We ran r2SCAN+rVV10 on a single Ir adatom on W(100) (remark: the slab's magnetism may be an artefact) and found that its d_min(adatom–W) at the lowest-energy adsorption site is 2.58 angstrom, its height above the topmost atom of the clean surface at the most stable adsorption site is 1.14 angstrom, its net atomic charge from Bader analysis at the most stable site is -1.23 e and its magnitude of the adatom's Hirshfeld magnetic moment (spin only) at the lowest-energy site is 0.00 μB.